First-principles data

LaRh2Ge2 (I4/mmm, #139) by DFT-PBEsol → density ρ 8.941 g/cm^3, average nearest-neighbor distance 2.606 Å, unit-cell parameter a 4.152 Å, unit-cell parameter c 10.56 Å, La-site bond length averaged over the 16 nearest neighbours 3.292 Å [experimental value: a = 4.184, c = 10.541 Å (CeAl2Ga2 type)]
BaFe2SnO6 (P4/mmm, #123) by DFT-PBE → density ρ 6.495 g/cm^3, average nearest-neighbor distance 2.091 Å, unit-cell parameter a 3.913 Å, unit-cell parameter c 7.744 Å, Ba-site bond length averaged over the 12 nearest neighbours 2.816 Å
Sn3STe2 (I4/mmm, #139) by DFT-PBEsol → density ρ 6.202 g/cm^3, average nearest-neighbor distance 2.953 Å, unit-cell parameter a 4.341 Å, unit-cell parameter c 18.28 Å, average distance from the Sn site to its first coordination shell 3.020 Å
HfWSi4 (F222) by DFT-PBEsol → density ρ 9.078 g/cm^3, average nearest-neighbor distance 2.539 Å, unit-cell parameter a 4.777 Å, b 8.420 Å, unit-cell parameter c 8.634 Å, Hf-site bond length averaged over the 14 nearest neighbours 2.862 Å
Cd2SeTe (P4/mmm, #123) by DFT-PBEsol → density ρ 7.210 g/cm^3, average nearest-neighbor distance 2.913 Å, unit-cell parameter a 4.119 Å, unit-cell parameter c 5.855 Å, Cd-site bond length averaged over the 6 nearest neighbours 2.918 Å
Hf2Ti3O10 (C2/m, #12) by DFT-PBEsol → density ρ 7.475 g/cm^3, average nearest-neighbor distance 2.023 Å, unit-cell parameter a 10.76 Å, b 4.905 Å, unit-cell parameter c 7.664 Å, angle between the a and c axes of the conventional cell 133.5 °
CoCu (C2/m, #12) by DFT-PBE → density ρ 8.925 g/cm^3, average nearest-neighbor distance 2.448 Å, unit-cell parameter a 8.307 Å, b 2.496 Å, unit-cell parameter c 4.454 Å, angle between the a and c axes of the conventional cell 99.24 °
FeMnAsCl (Pmm2, #25) by rev-vdW-DF2 → density ρ 5.229 g/cm^3, average nearest-neighbor distance 2.376 Å, unit-cell parameter a 3.207 Å, b 3.745 Å, unit-cell parameter c 5.848 Å, Mn-site bond length averaged over the 8 nearest neighbours 2.432 Å
Rb4VS4 (P-43m, #215), -1% isotropic strain within the (110) plane by DFT-PBE → density ρ 2.901 g/cm^3, average nearest-neighbor distance 2.727 Å, shortest center-to-vertex distance in the V coordination polyhedron 2.248 Å, maximum distance from V to its first-shell neighbors 2.248 Å, lattice strain perpendicular to the (110) planes 0.864 %
NaCl-type yttrium monoselenide, +1.2% isotropic strain within the (001) plane by DFT-r2SCAN → density ρ 5.718 g/cm^3, average nearest-neighbor distance 2.870 Å, shortest center-to-vertex distance in the Y coordination polyhedron 2.870 Å, maximum distance from Y to its first-shell neighbors 2.914 Å, lattice strain perpendicular to the (001) planes -0.323 %
MnFe2Pt2Ni7 (Pmmm) by DFT-PBE → density ρ 11.04 g/cm^3, average nearest-neighbor distance 2.541 Å, unit-cell parameter a 3.647 Å, b 3.663 Å, unit-cell parameter c 10.89 Å, Pt-site bond length averaged over the 12 nearest neighbours 2.604 Å
La2Ag4MgTl (P4/mmm, #123) by DFT-r2SCAN → density ρ 8.190 g/cm^3, average nearest-neighbor distance 3.115 Å, unit-cell parameter a 5.093 Å, unit-cell parameter c 7.332 Å, Tl-site bond length averaged over the 8 nearest neighbours 3.184 Å
Ti2N2O (Cmc21, #36) by DFT-PBE → density ρ 2.780 g/cm^3, average nearest-neighbor distance 1.859 Å, unit-cell parameter a 10.09 Å, b 6.052 Å, unit-cell parameter c 5.466 Å, Ti-site bond length averaged over the 4 nearest neighbours 1.895 Å
GeBi2Sb2Se7 (P3m1, #156) by rVV10 → density ρ 6.322 g/cm^3, average nearest-neighbor distance 2.895 Å, unit-cell parameter a 4.160 Å, unit-cell parameter c 22.56 Å, average distance from the Se site to its first coordination shell 2.968 Å
IrCu (P-6m2, #187) by DFT-PBEsol → density ρ 16.28 g/cm^3, average nearest-neighbor distance 2.633 Å, unit-cell parameter a 2.652 Å, unit-cell parameter c 4.283 Å, Ir-site bond length averaged over the 12 nearest neighbours 2.642 Å
Hf3SnO8 (P4/mmm, #123) by DFT-PBE → density ρ 9.731 g/cm^3, average nearest-neighbor distance 2.211 Å, unit-cell parameter a 3.614 Å, unit-cell parameter c 10.22 Å, Sn-site bond length averaged over the 8 nearest neighbours 2.220 Å